Simulation summary

## tetragonal strontium copper gallium germanide Sr2Cu3Ga4Ge (space group #115), Ge-site In, 1/4 substitution
HISS results
D(E) averaged from about 0.4 eV below to about 0.4 eV above E_F: 0.314 states/eV per atom

## WRh2Co, (100) film, about 8 Å thick ({0001} on the underlying hexagonal axes), with Ir for the outermost Co
HISS results
calculated VBM–CBM gap: 0.00 eV

## cubic intermetallic MgHfNiZn(110) slab (space group #216), 6.7 Å thick
hybrid DFT (HSE06) results
calculated VBM–CBM gap: 0.00 eV

## tetragonal intermetallic ZrMnPt2(100) slab (space group #139), 6.0 Å thick
PET-OMat-S (machine-learned potential) results
E_surf: 1.66 J/m²

## cubic intermetallic Ba2ZnSn(110) slab (space group #225), 8.7 Å thick
hybrid DFT (HSE06) results
remark: doubtful: it includes the strain energy of another functional's geometry
E_surf: 0.51 J/m²

## MgLuAlO4 (space group R3m), (11-20) surface, 6.7 Å film
hybrid DFT (HSE06) results
average nearest-neighbor distance: 1.898 Å
slab thickness between the outermost nuclei: 5.229 Å
minimum distance between any two atoms: 1.747 Å

## tetragonal manganese gallium germanide Mn2GaGe(110) slab (space group #107), 7.7 Å thick
MACE-MPA-0 (machine-learned potential) results
E_surf: 1.29 J/m²

## magnesium tin oxide MgSn3O4, neutral Mg-site vacancy in a sheet, supercell of 32 atoms
SCAN+rVV10 results
remark: doubtful
EA: 4.58 eV